Computed values

| compound | symmetry | case | method | remark | result |
|---|---|---|---|---|---|
| rock-salt TaC | Fm-3m, no. 225 | He<sub>i</sub> migration, path: the lowest for long-range travel | DFT (PBEsol) | not checked against measurements | lowest principal value of the saddle's elastic dipole less the ground state's orientation average (positive if it expands the crystal) -10.6 eV; middle principal value of the saddle's elastic dipole less the ground state's orientation average (positive if it expands the crystal) 9.4 eV; highest principal value of the saddle's elastic dipole less the ground state's orientation average (positive if it expands the crystal) 12.2 eV |
| amorphous phase of In-Ga-Zn-O with 2:3:1 cation stoichiometry | - | O atom (neighbours Ga at 1.86 Å (which has 4 O), Ga at 1.90 Å (4 O), Ga at 2.09 Å (5 O)), defect-free, quenched sample 7, 1 eV broadening, energy scale calibrated to ZnO's measured peak | r2SCAN with half a core hole | not checked against measurements; a learned potential made the glass | peak cross-section of the O K-edge absorption (1st of 3 peaks) 1.36 Mb; peak cross-section of the O K-edge absorption (2nd of 3 peaks) 1.12 Mb; peak cross-section of the O K-edge absorption (3rd of 3 peaks) 0.75 Mb |
| amorphous In-Ga-Zn oxide (In:Ga:Zn = 5:1:3) | - | In atom (bonded to 5 O at 2.07 to 2.29 Å) (the higher in coupling of 2 such), defect-free, quenched sample 6 | HSE06 on r2SCAN geometries | such values missed their lab check, which had only other elements; a learned potential made the glass | quadrupole coupling C_Q of ¹¹⁵In 208 MHz |
| α-cristobalite SiO2(101) with 4.9 single silanols per nm² | - | C atom (in a molecule with no bond to the surface; bonded to H and 2 C; one of 5 alike) of intact adsorbed SiPh(OMe)3, coverage 0.61 per nm² | r2SCAN ΔSCF on r2SCAN+rVV10 geometries | not checked against measurements | core-level C 1s binding-energy shift (relative to C bonded to H and 2 C in gaseous SiPh(OMe)3, a mean over 5 such atoms) 0.82 eV; initial-state part of the C 1s shift (relative to C bonded to H and 2 C in gaseous SiPh(OMe)3, a mean over 5 such atoms) 1.25 eV; final-state (screening) part of the C 1s shift (relative to C bonded to H and 2 C in gaseous SiPh(OMe)3, a mean over 5 such atoms) -0.43 eV |
| interstitial O near the interface of amorphous HfO2 on amorphous InGaZnO4 | - | 0.8 Å into the amorphous InGaZnO4 from interface 2, bonded to 1 Hf + 1 In + 1 O at charge +1, bonded to 1 Ga + 2 Hf at charge -2 | TASK | one site in one model; the glass itself may hold the carrier; the same calculation in HSE06 missed its lab check | transition level above valence band of amorphous InGaZnO4 (+1/0) 0.79 eV |
| amorphous In-Zn mixed oxide with a molar In-to-Zn ratio of 1:3 | - | H on metal at an O vacancy holding two H (charge 0) | HSE06 on r2SCAN geometries | such values missed their lab check, which had only other elements; a learned potential made the glass; some sites include a lasting rearrangement of the glass | size of the quadrupole coupling C_Q of ²H (mean over 14 sites) 0.062 MHz; size of the quadrupole coupling C_Q of ²H (lowest of 14 sites) 0.031 MHz; size of the quadrupole coupling C_Q of ²H (highest of 14 sites) 0.079 MHz; scatter (1σ) of the size of the quadrupole coupling C_Q of ²H (over 14 sites) 0.014 MHz; size of the quadrupole coupling C_Q of ²H (mean over the 4 sites where it's bonded to 1 In and 1 Zn) 0.069 MHz; size of the quadrupole coupling C_Q of ²H (mean over the 6 sites where it's bonded to 2 Zn) 0.059 MHz |
| initially bare cubic TaN(100), after adsorbing 7.8 H per nm² | - | removal of one surface atom as TaH(g), 0.77 nm² cell | rev-vdW-DF2//r2SCAN+rVV10 | not checked against measurements; a rebuilt layer, which a real surface needn't reach; an upper bound; r2SCAN+rVV10's magnetism here may be an artefact; the starting surface has a lower form | removal energy (at the easiest site found, with any ligands taken from the surface) 8.88 eV |
| amorphous phase of In-Ga-Zn-O with 4:1:1 cation stoichiometry | - | O atom (bonded to 4 In; 2.77 Å from the defect) at interstitial H (charge -1; as a hydroxyl; nearest metals In at 2.5 Å, In at 2.7 Å, In at 2.8 Å, In at 3.2 Å and In at 3.3 Å) | DFT (r2SCAN) | such values missed their lab check; a learned potential made the glass; metals trap two of the electrons, and in HSE06 such forms are almost never as stable as charge +1; includes a lasting rearrangement of the glass | quadrupole coupling C_Q of ¹⁷O 3.08 MHz; field-gradient asymmetry η 0.12 |
| monoclinic Ga<sub>2</sub>O<sub>3</sub> | - | K incorporated on the Ga sublattice (K<sub>Ga</sub>), charge -1, spin 1/2, on the Ga site with 6 O at a mean 2.00 Å, about C1 symmetry, nucleus: Ga with 6 O at 1.94 to 2.08 Å, 4.13 Å from the atom with the most spin | hybrid DFT (HSE06) | this charge is never the stable one; the isotropic part lacks core polarization | isotropic ⁶⁹Ga hyperfine coupling a -11.4 MHz; axial ⁶⁹Ga hyperfine coupling b (A∥ = a + 2b) 1.06 MHz |
| gaseous Al(vinyl)2 | - | name: divinylaluminium | binary-encounter-Bethe (BEB) theory on Hartree-Fock orbitals with an ωB97M-V threshold | this method missed its lab check | peak total electron-impact ionization cross section 13.4 Å² |
| MgZn7Se8 | F-43m | Ta on Mg's site, an ordered alloy | DD-RSH-CAM | - | zero phonon line (electron capture at charge +2) 2.00 eV; relaxation energy (electron capture at charge +2) 0.28 eV; mean phonon energy (electron capture at charge +2) 25 meV; lower bound on the Huang Rhys factor (electron capture at charge +2) 11.2; classical barrier to nonradiative capture (electron capture at charge +2) 2.66 eV; emission peak if radiative (electron capture at charge +2) 1.72 eV |
| amorphous In-Ga-Zn oxide (In:Ga:Zn = 1:1:2) | - | O atom (bonded to 2 In and 1 Zn; to 2 In and 2 Zn without the defect; 3.76 Å from the defect) at interstitial H (charge +1; as a hydroxyl; nearest metals Zn at 2.3 Å, Zn at 2.4 Å, Ga at 2.8 Å, Zn at 3.1 Å and Ga at 3.2 Å) | LAK on r2SCAN geometries | such values missed their lab check; a learned potential made the glass | quadrupole coupling C_Q of ¹⁷O -2.37 MHz |
| an extra Rh atom in amorphous La2O3 | - | charge -1, Fermi level at mid-gap, mean over cells' lowest sites | r2SCAN+rVV10 on r2SCAN geometries | not checked against measurements; a learned potential made the glass; the glass settled further in some cells | solution energy (against bulk Rh) 1.91 eV; solution energy (against a free Rh atom) -3.88 eV |
| anatase TiO2 with 4 P for Ti and 1 Ti vacancy in 12 formula units | - | lowest arrangement found, stress-free, space group P1, the ideal anatase cell's axes a ≤ b | DFT (LDA) | not checked against measurements; the anatase cell is partly reconstructed | lattice constant a 3.476 Å; lattice constant b 3.748 Å; lattice constant c 10.257 Å; volume per formula unit 33.34 Å³; largest deviation of a cell angle from 90° 2.7 degrees |
| hydroxylated In<sub>2</sub>O<sub>3</sub> (bixbyite) (111), 3.4 bridging OH/nm^2 | - | reaction O-H* + SnCl4 → O-SnCl3* + HCl (first ligand exchange), 1.78 nm² cell | ωB97M-V//r2SCAN+rVV10 | r2SCAN+rVV10 missed its lab check on barriers; a lower path may exist | activation barrier (from the adsorbed state) 1.43 eV; transition-state energy (relative to the separated reactants) -0.50 eV; reverse barrier (from the adsorbed products) 0.29 eV; overall barrier (largest rise from any state to a later one, desorption included) 1.51 eV |
| outward hopping of O at the Si termination of PtSi(011) | - | axes b < a < c, 1.3 O atoms/nm², from its most stable site 2.37 to 4.73 Å deep to that up to 2.37 Å deep | rev-vdW-DF2 | not checked against measurements | overall barrier (without zero-point energy) 0.66 eV; zero-point correction to the barrier -0.03 eV; rate prefactor (300 °C) 6.7e+12 s⁻¹ |
| bare GaAs(110) surface | - | band of the Ga-O stretch of O bonded to Ga and Mo (mixed with the skeletal bend at Mo bonded to As, Cl and two O; skeletal bend at Ga bonded to three As and O; one mode per cell) at the reacting site after the step MoO2Cl2 → MoO2Cl* + Cl*, 1.4 nm² cell | rev-vdW-DF2 | not checked against measurements; the product may have lower forms | infrared intensity (per cell, field normal to the surface) 0.2 km/mol |
| 4H-SiC(0001) with a single hydrogen atom chemisorbed on each first-layer Si atom | - | etch step (*C)3Si• + SF4(g) → (*C)3SiF + SF3(g) (the dangling bond taking F from SF4), 0.98 nm² cell | rev-vdW-DF2//r2SCAN+rVV10 | r2SCAN+rVV10 missed its lab check on barriers; on the hexagonally stacked one of this polytype's two terraces; semilocal DFT tends to lower or remove radicals' barriers | activation barrier (from the adsorbed state) 0.36 eV; transition-state energy (relative to the separated reactants) 0.01 eV; reverse barrier (from the adsorbed products) 2.70 eV; overall barrier (largest rise from any state to a later one, desorption included) 0.36 eV |
| Si(100)-(2×1), with one OH and one H on each dimer, and every OH on the same side of the row | - | Cl atom (bonded to In; one of 3 alike) of intact adsorbed InCl3, coverage 0.85 per nm² | r2SCAN ΔSCF on r2SCAN+rVV10 geometries | its lab check passed, but had no case like this; the surface is metastable, as it has a lower form; less sure, as electrons probably drifted into a level that the hole pulls down | core-level Cl 2p3/2 binding energy (from the vacuum level of the adsorbate-free surface, calibrated to one measured line) 203.71 eV |
| hydrogen-free diamond(100) (2×1) symmetric-dimer surface | - | Si atom (in C4H12NSi; bonded to N and 2 C, and to C of the surface) of reacted SiMe3(NMe2) (split into C4H12NSi (on C) and CH3 (on C)), coverage 0.99 per nm² | r2SCAN+rVV10 | other products may be lower | bond length Si-N 1.79 Å; shortest bond length Si-C 1.87 Å; longest bond length Si-C 1.88 Å; bond length Si-C (to the surface) 1.95 Å; height above the adsorbate-free surface's top heavy atom 2.0 Å |
| SiH3SiHSiH3 adsorbed on Si-terminated CoSi2(111) precovered with 1.3 iPr-amd per nm² | - | 1.49 nm² cell, iPr-amd: N,N'-diisopropylacetamidinate | rev-vdW-DF2 | an adsorbed state may be short-lived | shortest bond from adsorbate Si to surface Co 2.33 Å; shortest bond from adsorbate Si to surface Si 2.78 Å; longest Si-H bond length within the adsorbate 1.51 Å; Si-Si bond length within the adsorbate 2.38 Å |
| N-incorporated SiO<sub>2</sub> on Si(001) | - | added O atom (bonded to 1 H at 0.96 Å and 1 Si at 1.69 Å with an angle of 110°; 0.9 Å into the Si from the interface) at a regular Si-Si bond with added H and OH (charge 0; 1.0 Å into the Si from the interface) in a stack | HSE06 ΔSCF | atoms' shifts narrowly missed their lab check; one small model of the interface; includes this model's interface dipole | core-level O 1s binding-energy shift (relative to the mean line inside the amorphous SiO2 without the defect) -0.37 eV |
| Si–N bond cleavage in the silicon nitride cluster model Si(NHSiH<sub>3</sub>)(NH<sub>2</sub>)<sub>2</sub>-NH<sub>2</sub> by HF with HCl in aqueous solution | - | 3 further explicit waters, etchant at 1 mol/L, its parts already together, associative path | ωB97M-V/SMD//B3LYP-D4 | this method missed its lab check | electronic energy of the reactant complex relative to the separated reactants -111.5 kJ/mol; electronic energy of the first transition state relative to the separated reactants (Si-O forms) -102.1 kJ/mol; electronic energy of the first intermediate relative to the separated reactants (adduct) -137.4 kJ/mol; electronic energy of the second intermediate relative to the separated reactants (adduct) -142.2 kJ/mol; electronic energy of the second transition state relative to the separated reactants (2 H transfers) -138.7 kJ/mol; electronic energy of the third intermediate relative to the separated reactants (adduct) -171.5 kJ/mol |
| reaction 2 Ni(EtCp)2(g) + SiH3Cl(g) → Ni2Si(s) + 4 cyclo[C(CHCH3)CHCHCHCH](g) + 3 H2(g) + HCl(g) | - | - | ωB97M(2) with measured sublimation enthalpies and rev-vdW-DF2's formation energy of the solid | the same calculation in ωB97M-V missed its lab check | reaction enthalpy at 298 K 3.90 eV |